- Cu (space group Fm-3m), cleavage through a sheet of Te on Cu sites in the (100) plane, 3.92 Te per nm² or 1 per 4 primitive cells of the plane, neutral cell, cut between atomic planes 1.79 Å apart, with Te on the relaxed surface after cleaving: DFT (r2SCAN) net Bader charge of tellurium -0.28 e, d_min(Te-Cu) 2.687 Å, signed perpendicular distance Δz of Te above the outermost atom of the host 0.91 Å
- atomic H on the Ru(10-11) surface, 1.5 H atoms/nm², most stable site: rev-vdW-DF2 (remark: this method missed its lab check on pure metals) adsorption energy of H relative to ½ H₂(g) (negative = exothermic) -0.62 eV
- the aqueous oxidation of the Si-Ge bond of SiH2(OH)-GeH3 (a cluster model of SiGe) by H2O2 with F⁻, 3 further explicit waters, etchant at 1 mol/L, its parts already together, multistep oxidation: LC-ωPBE-D3(BJ)/SMD//B3LYP-D4 (remark: this method missed its lab check) G_rel of the product complex (25 °C, reference: infinitely separated reactants) -439.1 kJ mol⁻¹
- CuCl (110) surface, ligand transfer Cl* + Hhfac → hfac* + HCl, which hands hfac to a top Cu atom (originally bonded to 3 Cl), A = 1.60 nm² per surface cell: rev-vdW-DF2//r2SCAN+rVV10 (remark: not checked against measurements; the whole slab distorted, so it may not be the real surface) adsorption energy before reaction (negative if bound) -0.52 eV, energy of the separated products relative to the separated reactants, in the most stable surface configuration found 0.60 eV
- amorphous phase of In-Ga-Zn-O with 3:1:1 cation stoichiometry, Ga atom (bonded to 4 O; 3.82 Å from the defect) at an O vacancy (charge 0; the missing O was bonded to 3 In; nearest metals In at 1.7 Å, In at 1.9 Å, In at 2.0 Å, In at 3.6 Å and Zn at 3.7 Å): DFT (r2SCAN) (remark: such values missed their lab check; a learned potential made the glass) ⁷¹Ga quadrupolar coupling constant C_Q 21.2 MHz, quadrupolar asymmetry parameter η_Q 0.23
- second transition-state structure of Si-N bond rupture in aqueous Si(NHSiH₃)₂(NH₂)-NH₂ (Si₃N₄ cluster) by HF with added H₃PO₄, 3 further explicit waters, etchant at 1 mol/L, its parts already together, associative path; at this point: Si-N breaks: ωB97M-V/SMD//B3LYP-D4 Wiberg bond index (WBI) for the Si-N bond to the departing group 0.04, q_IAO(central Si) 1.89 e, IAO atomic charge on the departing N atom -0.87 e
- gas-phase reaction Cu(acac)2 + NH₂ → Cu(CH₃C(O)CHC(CH₂)O)(acac) + NH₃, acac: acetylacetonate: transition-state theory with Eckart tunneling on ωB97M-V//ωB97X-D3(BJ) (remark: not checked against measurements) log10 of the reaction efficiency k/k_coll at 100 °C in the high-pressure limit -7.2, log10 of the reaction efficiency k/k_coll at 200 °C in the high-pressure limit -6.6, log10 of the reaction efficiency k/k_coll at 300 °C in the high-pressure limit -6.2, log10 of the reaction efficiency k/k_coll at 400 °C in the high-pressure limit -5.8
- amorphous SiO₂ with 4.1 OH/nm², band of the torsion of OH bonded to Si (one mode per cell) at the reacting site before the step O-H* + SiMe3(NEt2) → O-SiMe2(NEt2)* + CH4, A_cell = 1.5 nm²: rev-vdW-DF2 (remark: such values missed their lab check in r2SCAN+rVV10; one small patch, and a learned potential made the glass; less sure, as it couples to atoms that were held) harmonic vibrational frequency 508 1/cm
- aqueous cleavage of the Si-O bond of Si(OSiH3)3-OH (a cluster model of SiO2) by OH⁻ with N(CH3)4⁺, 3 extra explicit H2O, [preassociated etchant] = 1 M, associative mechanism: ωB97M-V/C-PCM//B3LYP-D4 (remark: this method missed its lab check) G_rel of the reactant complex (RC) at 25 °C, with the infinitely separated reactants set to zero -30.3 kJ mol⁻¹, Gibbs free energy difference ΔG at 25 °C of transition state 1 (Si-O formation accompanied by H transfer) with respect to the sum of the isolated reactants 36.9 kJ mol⁻¹, ΔG_IM relative to the sum of the isolated reactants (adduct intermediate, T = 25 °C) -18.2 kJ mol⁻¹, G_rel of transition state 2 (H transfer and Si–O bond rupture, 25 °C, zero at the isolated reactants) 35.3 kJ mol⁻¹, G_rel of the product complex (25 °C, reference: infinitely separated reactants) -31.0 kJ mol⁻¹
- RuAl (ruthenium aluminide) (space group Pm3̄m), Cu_Ru-N_i pair, CsCl structure type, 108-site supercell model, r = 2.18 Å, 2 common host neighbors, N next to 2 Al and 3 Ru: DFT (r2SCAN) excess relaxation volume of the pair over the two separated defects combined 0.5 Å^3, max. displacement of a matrix atom 0.33 Å, net Bader charge of copper -0.40 e, d_min(Cu-Al) 2.62 Å, Cu off-site displacement 0.04 Å, net Bader charge of nitrogen -1.72 e
- amorphous InGaZnO₄ with 6.9 OH/nm², band of the rock of CH3 bonded to C (the 2nd highest in wavenumber of 3 such; 2 modes per cell) at the reacting site before the step O-SiH2(NHtBu)* + H2O → O-SiH2(OH)* + tBuNH2 (earlier: SiH2(NHtBu)2 binds at O-H and loses NHtBu as tBuNH2), A_cell = 1.2 nm²: r2SCAN+rVV10 (remark: such values missed their lab check in r2SCAN+rVV10; one small patch, and a learned potential made the glass) harmonic vibrational frequency (intensity-weighted average) 1057 1/cm, ω_harm (D in place of H) 834 1/cm
- amorphous phase of In-Ga-Zn-O with 1:3:6 cation stoichiometry, 12 O atoms (those within 4 Å of the defect) at an O vacancy holding one H (charge -1; as H on metal; the missing O was bonded to 1 Ga and 3 Zn; nearest metals Zn at 1.7 Å, Ga at 1.8 Å, Zn at 2.1 Å, Zn at 2.1 Å and Ga at 3.4 Å): DFT (r2SCAN) (remark: not checked against measurements; a learned potential made the glass; it may ionize in a larger cell; metals trap two of the electrons, and in HSE06 such forms are almost never as stable as charge +1; without the cell's charged background, about 0.2 eV higher per unit of positive charge) initial-state ⟨E_B(defect) − E_B(no defect)⟩ for the O 1s level of the same atoms -0.11 eV
- 4H-SiC (space group P6₃mc) in which Pb replaces 2.78% of the Si atoms (1.3×10²¹ cm⁻³), periodically repeated neutral dopants, h site coordinated by 4 C, r2SCAN lattice constants of the pristine host, site symmetry 3m, no SOC: HSE06 on r2SCAN geometries (remark: not checked against measurements; another form is close in energy, and other methods may prefer it) energy shift upon doping of the lowest component of the split valence band maximum -0.398 eV, spectral weight of the lowest sublevel of the split valence band edge 18 %, ΔE on doping of the 2nd-lowest split VBM level 0.087 eV, spectral weight (SW) of the second lowest of the levels split from the top of the valence band 78 %
- F-43m GaSb with [Cd_Ga] = 1.1×10²¹ cm⁻³ (6.25% of Ga sites), periodic impurity array (q = 0), undoped r2SCAN+rVV10 latt. params., w/o SOC: HSE06 on r2SCAN geometries (remark: not checked against measurements) distance of the Fermi level below the top of the valence band when as many holes are added to the undoped host's rigid bands 0.386 eV, Fermi-level density of states N(E_F) for the same number of holes in rigid host bands 4.7e+21 per eV per cm³
- bare TiC(100) surface, ordered monolayer of the carboxylic acid C5H10O2 (R-COOH → RCOO* + ½ H2, R = butyl), packing density 3.57 molecules/nm², 1 per supercell: optB88-vdW on rev-vdW-DF2 geometries (remark: this kind of calculation missed its lab check; such changes were mostly too negative; noisy by about 0.05 eV) overlayer-induced change in work function ΔW -0.30 eV
- surface step (CH₃)₃CNH₂* + O* → CH₃C(CH₂)(CH₃)NH₂* + OH* on an Mo(110) slab carrying 10.7 preadsorbed O atoms per nm², lateral cell area: 1.12 nm²: RPBE//rev-vdW-DF2 (remark: the layer has a lower arrangement that the search missed; the layer rearranges into a higher form than its reference, and a lower one may exist) transition-state energy relative to the separately adsorbed reactants 1.85 eV, TS energy shift, covered minus clean surface, gas-referenced 0.73 eV
- gaseous Ir(NH3), name: ammineiridium: binary-encounter-Bethe (BEB) theory on G0W0 levels//ωB97X-D3(BJ) (remark: not checked against measurements) Maxwellian electron-impact ionization rate coefficient at T_e = 2 eV 3.1e-15 m³/s, Maxwellian electron-impact ionization rate coefficient at T_e = 3 eV 1.3e-14 m³/s, Maxwellian electron-impact ionization rate coefficient at T_e = 5 eV 4.8e-14 m³/s, Maxwellian electron-impact ionization rate coefficient at T_e = 10 eV 1.6e-13 m³/s
- C (space group Fd-3m), Os on C's site, charge +1, spin 1/2, about D2d symmetry: hybrid DFT (HSE06) sum of C atomic spin populations 0.27 electrons, sum of Os atomic spin populations 0.73 electrons
- Si3N4 on the polar faces of GaN, Si dangling bond (backed by three N) (charge +1; 0.6 Å into the amorphous Si3N4 from the interface at the N face (000-1) of GaN; nearest its centre are Si at 0.0 Å, N at 1.7 Å and N at 1.8 Å) in a stack: PBEsol on HSE06 geometries (remark: atoms' shifts narrowly missed their lab check; one small model of the interface) defect-induced initial-state Si 2p CLS of a single atom at 0.0 Å from the centre of the defect 1.10 eV, defect-induced initial-state N 1s CLS of a single atom at 1.7 Å from the centre of the defect 0.25 eV, defect-induced N 1s XPS binding energy shift in the initial-state approximation for the one atom of the lower-valued of 2 types located 1.8 Å from the center of the defect 0.34 eV, defect-induced N 1s XPS binding energy shift in the initial-state approximation for the one atom of the higher-valued of 2 types located 1.8 Å from the center of the defect 0.57 eV, defect-induced initial-state N 1s CLS of a single atom at 1.9 Å from the centre of the defect 1.78 eV, defect-induced initial-state Ga 2p CLS of a single atom at 2.5 Å from the centre of the defect 0.95 eV
- diffusion of the Si self-interstitial along the coincidence interface of tetragonal MoSi2(110) with two sheets of graphene, matched at 4:13 surface cells, rotated by 13.9°, graphene strained by 2.1% and 1.8%: rev-vdW-DF2 (remark: the same calculation in r2SCAN missed its lab check; an idealized interface) migration barrier in the easiest direction minus the bulk's, plus the segregation energy -3.50 eV
- polar orthorhombic (Pca21) Hf0.5Zr0.5O2 with Zn on 3.12% of the cation sites and compensating vacancies on 1.56% of the O sites, (001) film at +2% biaxial strain, one quasi-random Zr16Hf15ZnO63 cell, uniform polarization reversal through the tetragonal structure: DFT (r2SCAN) (remark: not checked against measurements; the tetragonal structure is no minimum here, so the path may pass by others) energy offset of the reversed-polarization state from the starting state, without dopant migration 9.4 meV per formula unit, spontaneous polarisation along c, taken as half the switched charge 39.4 μC/cm2
- Ni3Si (space group Pm-3m), V migration by the interstitial mechanism: optB86b-vdW on r2SCAN geometries magnetic moment of V in the lowest-energy state 0 Bohr magnetons
- HfN (hafnium nitride) (space group Fm3̄m), iron diffusion by exchange with a vacancy, occupying the Hf lattice site, associated with a missing Hf atom: PBEsol on r2SCAN geometries (remark: not checked against measurements) solute–vacancy binding enthalpy at 0 K (positive when the pair is bound) 0.02 eV
- FE Hf₀.₅Zr₀.₅O₂(111) (Pca2_1) between (111)-oriented rhodium plates with no voltage across them, 6 cation planes thick, ordered alloy, fcc Rh strained to fit the film, abrupt single-domain model, polarization counted from cubic fluorite, with 1/2 H added for each outermost cation at its top interface, at the bottom electrode: PBEsol on r2SCAN+rVV10 geometries (remark: the same calculation in r2SCAN+rVV10 missed its lab check; includes any change in the interface's bonding) change in the interfacial barrier E_C − E_F on ferroelectric switching (P away from minus toward the electrode) -0.11 eV